Crystal & Symmetry & Case & Theory & Remark & Energy of formation [eV per atom] \\
\hline
LiPC2O6 & R32 & - & PBE & - & -1.24 \\
CaCNSb & R3m, rhombohedral & - & vdW-DF-cx & doubtful: it includes the strain energy of another functional's geometry & -0.09 \\
Fe$_{2}$CTe & Pmc2$_{1}$, orthorhombic & - & PBEsol & doubtful & 0.40 \\
CuCNTe & R3m & - & PBEsol & - & 0.38 \\
NbSi$_{3}$C$_{2}$Ge$_{2}$ & Amm2, orthorhombic & - & PBEsol & - & 0.28 \\
ordered ZrS$_{1.5}$Se$_{0.5}$ & - & 2D form & MACE-MPA-0 (machine-learned potential) & - & -1.48 \\
Mn$_{2}$SO$_{4}$ & P2/c, monoclinic & - & PBE & - & -0.84 \\
ordered Al$_{0.25}$Ga$_{0.75}$Sb & P$\bar{4}$3m, cubic & - & LDA & doubtful: it includes the strain energy of another functional's geometry & -0.12 \\